Computed values

- SnNiAu2 (space group #123): PBEsol+DMFT theoretical VBM–CBM gap 0.00 eV